Calculated properties

Compound & System & Theory & Smallest bond length between O of the adsorbate and Ru of the surface [Å] \\
\hline
atomic O adsorbed on Ru(0001) precovered with 5.9 CO per nm² & 1.02 nm² cell & rev-vdW-DF2 & 1.99 \\